Simulation summary

compound, case, functional, remark, a_iso for calcium-43 [MHz], anisotropic ⁴³Ca hyperfine constant b (A∥ = a + 2b) [MHz]
monoclinic hafnia, "tin–calcium complex (Sn(Hf)–Ca(Hf)), charge -1, spin 1/2, about C1 symmetry, nucleus: Ca with 7 O at 2.19 to 2.44 Å, part of the defect, 2.44 Å from the atom with the most spin", PBEsol on HSE06 geometries, this charge is never the stable one; the isotropic part lacks core polarization, -5.11, -1.55